Q: What does PBEsol give for 2H-GeSi (+3.6% biaxial strain in (0001), no Poisson relaxation)?
A: The ΔE vs. the undeformed cell is 33.32 meV atom⁻¹ and the mean in-plane stress (negative in compression) is 6.336 GPa.

Q: What does rVV10 give for A15 V3Ge [Pm-3n]?
A: The average DOS within approximately ±0.2 eV of the Fermi level is 1.580 states/eV per atom.